First-principles data

RhSrTeO<sub>6</sub> (space group P-31c) | r2SCAN | bulk modulus B 104 GPa
UPd3Rb2S6 (space group Fmmm, No. 69) | r2SCAN | m<sub>e</sub>*[100] 0.90 m_0 | electron effective mass along [001] 1.2 m_0 | electron effective mass along b 33 m_0
AlFeCoO<sub>4</sub> (space group P4<sub>1</sub>) | r2SCAN+U | electron DOS mass m<sub>de</sub> 13 m_0 | conduction band effective density of states N<sub>c</sub> at 300 K 1.2e+21 cm^-3 | energy separation to the next conduction band of the same spin 0.00 eV | ΔE from CBM to opposite-spin CBM 1.94 eV | valence-band hole effective mass 6.2 m_0 | hole density-of-states effective mass 6.1 m_0
C<sub>14</sub>H<sub>18</sub>BrNO<sub>3</sub>S (space group P-1) | r2SCAN+rVV10 | calculated direct gap E<sub>g</sub>^dir 3.99 eV
PdCu<sub>2</sub>AgCl<sub>6</sub> (space group R-3) | r2SCAN+rVV10 | volume 20.8 Å³/atom
Tl2AcPuS4 (space group P2/m) | r2SCAN+rVV10 | on-site magnetic moment m_Pu 4.75 Bohr magnetons
ZnAc<sub>2</sub>BaO<sub>5</sub> (space group I4/mcm) | r2SCAN shifted to the HSE06 gap | energy at which direct absorption first reaches 1 per micrometre 5.04 eV | calculated absorption onset relative to the band gap 0.09 eV | energy at which direct absorption first reaches 10 per micrometre 5.74 eV | absorption coefficient at 589 nm from direct transitions 0.00 per μm | theoretical maximum power conversion efficiency of a 0.5 μm thick solar cell from direct absorption 0.0 %
IrFe<sub>2</sub>V (space group P4/mmm) | r2SCAN | reflectivity for light of wavelength 450 nm 64 % | reflectivity for light of wavelength 550 nm 68 % | reflectivity for light of wavelength 633 nm 66 % | reflectivity for light of wavelength 650 nm 64 %
ScPd3Cu2 (space group Cmmm) | r2SCAN | CIELAB lightness L* 79 | a* 0.00 | b* 7 | C* 7
PaGdO<sub>4</sub> (space group R-3m) | r2SCAN | volume 13.3 Å³/atom
Al<sub>3</sub>Pd<sub>2</sub>RhZr<sub>3</sub> (space group P-62m) | r2SCAN | average partial charge on zirconium by Bader partitioning 1.62 e | average partial charge on rhodium by Bader partitioning -3.43 e | average partial charge on palladium by Bader partitioning -2.50 e | average partial charge on aluminum by Bader partitioning 1.19 e
V<sub>3</sub>O<sub>5</sub>F (space group Pmn2<sub>1</sub>) | r2SCAN+U shifted to the HSE06 gap | refractive index n along [100] at λ = 589 nm 3.15 | refractive index along the b axis at 589 nm 3.11 | refractive index n in the crystallographic c direction at λ = 589 nm 1.59
Pd<sub>12</sub>TiSb<sub>3</sub> (space group P4/mmm) | r2SCAN | volume 15.9 Å³/atom
Hf<sub>3</sub>CP<sub>2</sub> (space group P-3m1) | r2SCAN | unscreened Drude plasma energy 5.11 eV | smallest principal value of unscreened ħω_p 4.83 eV | lowest bulk plasmon energy 19.93 eV | solar-weighted absorptance of an optically thick sample 45 % | VLT (10 nm film) 45 % | hyperbolic bandwidth 0.00 eV
HfCuNaSe<sub>3</sub> (space group Pnma) | r2SCAN | shear modulus μ 18.5 GPa | modulus of elasticity 47.9 GPa | Poisson ratio 0.29 | volumetric mass density 6.24 g/cm³ | K 35.0 GPa | universal anisotropy 3.8
Ti<sub>3</sub>CNS (space group P-3m1) | r2SCAN | real part of the dielectric function at 633 nm -8.4 | imaginary part of the dielectric constant at a wavelength of 633 nm 13
Ag<sub>3</sub>ScY<sub>2</sub> (space group P4/mmm) | r2SCAN | real part of the dielectric function at 633 nm -3.3 | imaginary part of the dielectric constant at a wavelength of 633 nm 6.5
SnRbF<sub>5</sub> (space group C2/c) | r2SCAN | average partial charge on rubidium by Bader partitioning 0.94 e | average partial charge on tin by Bader partitioning 2.84 e | average partial charge on fluorine by Bader partitioning -0.76 e
Ga<sub>2</sub>La<sub>2</sub>Ca (space group P4/mbm) | r2SCAN | electron occupation of the 4p subshell per gallium atom 2.4 | gallium 4p band centre (filled states only, Fermi level at zero) -1.00 eV
C<sub>7</sub>H<sub>10</sub>N<sub>6</sub>O<sub>8</sub>S (space group P-1) | r2SCAN+rVV10 | energy above the convex hull 467 meV atom⁻¹ | atomisation energy per atom 4.40 eV per atom | volumetric mass density 1.86 g/cm³
Ta<sub>3</sub>SeI<sub>7</sub> (space group P6<sub>3</sub>mc) | r2SCAN+rVV10 | energy spacing of the two uppermost valence bands 0.00 eV
MgBr2·6H2O (space group C2/m) | r2SCAN with spin–orbit coupling | r2SCAN+SOC band gap 4.85 eV
praseodymium orthovanadate (PrVO<sub>4</sub>) (space group P2<sub>1</sub>/c) | r2SCAN | shear modulus μ 46.0 GPa | modulus of elasticity 121 GPa | Poisson ratio 0.32 | volumetric mass density 5.20 g/cm³ | K 110 GPa | universal anisotropy 0.99; vs measured: PrVO4 (I41/amd): density = 4820 kg/m³
ordered Mg<sub>2.5</sub>Zn<sub>0.5</sub>Ag<sub>2</sub> (space group P4/mmm) | r2SCAN | C11 89.3 GPa | C12 56.3 GPa | C13 58.9 GPa | C33 86.4 GPa | C44 57.1 GPa | C66 52.7 GPa